Computed values

| Formula | System | Theory | Remark | Outward displacement of the Si atom [Å] |
|---|---|---|---|---|
| amorphous SiO2 bearing 1.4 free OH groups per nm² | top Si atom (originally bonded to 4 O) carrying 1 HCOO (the surface has 1 H on its O atoms), 1.45 nm^2 surface supercell | r2SCAN+rVV10 | a state may be metastable; one patch of a glass that a learned potential made; the site is in a strained three-membered ring; the surface is metastable, as it has a lower form | -0.24 |